DFT results

- TiRhGa [P63/mmc]: DFT (PBEsol) electrical resistivity at 300 K 23.1 uOhm cm
- Ru₄S₃OCl₄ [P3m1]: BEEF-vdW (remark: doubtful: it relaxed to a cell whose proportions differ from the given one's by over 8%) density of electronic states g(E) within roughly 0.4 eV on either side of the Fermi level 0.795 states/eV per atom, spin polarisation of the electronic states near the Fermi level -16.14 %, maximum local spin moment 0.437 μB
- TaBiV₂O₁₀ [Amm2]: DD-PBE0+SOC calculated Eg 2.72 eV
- In₃Al₃NP₅ [P3m1], at 4.5 GPa: GFN1-xTB (tight binding) min. optical phonon freq. at Γ (imag. as negative) 22.87 1/cm